Computed values

With r2SCAN + Landauer transport, we obtain for Mg substituting for Ni at the Σ3 (112)[1-10] symmetric tilt grain boundary in CsCl-type NiAl (2.49 solute atoms per nm²) (remark: this method missed its lab check on pure metals' clean boundaries; may not be converged) a specific resistance added to the clean boundary's of 0.068 fΩ m², a specific resistance of 0.359 fΩ m², a mean electron reflection probability of 27.3 % and a Landauer conductance per area of 0.7613 ×10¹⁵ S/m².

Calculations on L12 Al3Sc Σ5 (210)[001] STGB containing Mn substituted for Al (number of solute atoms per unit GB area = 0.89 nm⁻²) with PBEsol + Landauer transport (remark: the same calculation in r2SCAN missed its lab check on pure metals' clean boundaries; what a magnetic solute adds depends strongly on the functional; may not be converged) yield a specific resistance added to the clean boundary's of 0.42 fΩ m², a specific resistance of 1.90 fΩ m², a mean electron reflection probability of 52.3 % and a Landauer conductance per area of 0.2758 ×10¹⁵ S/m².

Calculations on Cl solute at the bcc Mo Σ17(530)[001] STGB (substitutional at Mo site, 1.15 solute atoms/nm²) with LAK + Landauer transport (remark: the same calculation in r2SCAN missed its lab check on pure metals' clean boundaries; may not be converged) yield a specific resistance added to the clean boundary's of 0.022 fΩ m², a specific resistance of 0.958 fΩ m², a mean electron reflection probability of 52.6 % and a Landauer conductance per area of 0.5483 ×10¹⁵ S/m².

With PBEsol + Landauer transport, we obtain for Al-for-Si substitution at the (011) twin boundary of C54-TiSi2 (solute density 3.53 per nm², axis labels chosen so that a < b < c) (remark: the same calculation in r2SCAN missed its lab check on pure metals' clean boundaries; the solute hardly binds there; the solute's site lies off the boundary plane; may not be converged) a specific resistance added to the clean boundary's of 0.135 fΩ m², a specific resistance of 0.918 fΩ m², a mean electron reflection probability of 35.9 % and a Landauer conductance per area of 0.3914 ×10¹⁵ S/m².

With LAK + Landauer transport, we obtain for the Ag-doped (10-12)[1-210] symmetric tilt grain boundary in hcp Ru (substitutional at Ru site, 2.92 solute atoms/nm²) (remark: the same calculation in r2SCAN missed its lab check on pure metals' clean boundaries; may not be converged) a specific resistance added to the clean boundary's of 0.045 fΩ m², a specific resistance of 0.595 fΩ m², a mean electron reflection probability of 50.9 % and a Landauer conductance per area of 0.8557 ×10¹⁵ S/m².

With PBEsol + spin-orbit coupling + Landauer transport, we obtain for Al at the Σ11 (113)[1-10] STGB in fcc Ir (substitutional at Ir site, 2.72 solute atoms/nm²) (remark: the same calculation in r2SCAN missed its lab check on pure metals' clean boundaries; may not be converged) a specific resistance added to the clean boundary's of 0.186 fΩ m², a specific resistance of 0.514 fΩ m², a mean electron reflection probability of 49.9 % and a Landauer conductance per area of 0.9712 ×10¹⁵ S/m².

With r2SCAN + Landauer transport, we obtain for the Σ75 52.2° asymmetric (3 -4 0)/(2 -11 10) GB in fcc Cu with segregated Cl (putative ground state, 2.09 solutes/nm²) (remark: this method missed its lab check on pure metals' clean boundaries; the solute changed the boundary's structure) a specific resistance added to the clean boundary's of 0.234 fΩ m², a specific resistance of 0.430 fΩ m², a mean electron reflection probability of 33.4 % and a Landauer conductance per area of 0.7775 ×10¹⁵ S/m².

Calculations on interstitial H at the Σ3 (112)[1-10] symmetric tilt grain boundary in fluorite CoSi2 (0.96 solute atoms per nm²) with r2SCAN + Landauer transport (remark: this method missed its lab check on pure metals' clean boundaries; may not be converged) yield a specific resistance added to the clean boundary's of -0.1 fΩ m², a specific resistance of 1.61 fΩ m², a mean electron reflection probability of 56.6 % and a Landauer conductance per area of 0.3522 ×10¹⁵ S/m².

Calculations on interstitial oxygen at the asymmetric 35.4° Σ27 grain boundary (1 -4 1)/(-11 -4 5) in face-centred cubic rhodium (stability rank 46 (of 146 sites, from the most stable down) by ML interatomic potential, 1.09 solute atoms per nm² of area) with LAK + Landauer transport (remark: the same calculation in r2SCAN missed its lab check on pure metals' clean boundaries) yield a specific resistance added to the clean boundary's of 0.026 fΩ m², a specific resistance of 0.458 fΩ m², a mean electron reflection probability (incident from the (1 -4 1) grain) of 52.4 %, a mean electron reflection probability (incident from the (-11 -4 5) grain) of 51.9 % and a Landauer conductance per area of 1.138 ×10¹⁵ S/m².

Calculations on interstitial N at the (111) twin boundary in MnP-type NiSi (0.88 solute atoms per nm²) with LAK + Landauer transport (remark: the same calculation in r2SCAN missed its lab check on pure metals' clean boundaries; may not be converged) yield a specific resistance added to the clean boundary's of -0.090 fΩ m², a specific resistance of 1.54 fΩ m², a mean electron reflection probability of 48.2 % and a Landauer conductance per area of 0.3142 ×10¹⁵ S/m².

Calculations on H in an interstitial site of the Σ3 (112)[1-10] symmetric tilt boundary of CsCl-type RuAl (number of solute atoms per unit GB area = 2.29 nm⁻²) with PBEsol + Landauer transport (remark: the same calculation in r2SCAN missed its lab check on pure metals' clean boundaries) yield a specific resistance added to the clean boundary's of -0.020 fΩ m², a specific resistance of 0.602 fΩ m², a mean electron reflection probability of 45.1 % and a Landauer conductance per area of 0.7501 ×10¹⁵ S/m².

With LAK + Landauer transport, we obtain for Cu_Al substitution at the (101)[010] STGB in θ-CuAl2 (number of solute atoms per unit GB area = 4.34 nm⁻²) (remark: the same calculation in r2SCAN missed its lab check on pure metals' clean boundaries; a lower structure of the clean boundary exists; may not be converged) a specific resistance added to the clean boundary's of -0.050 fΩ m², a specific resistance of 0.627 fΩ m², a mean electron reflection probability of 37.5 % and a Landauer conductance per area of 0.5983 ×10¹⁵ S/m².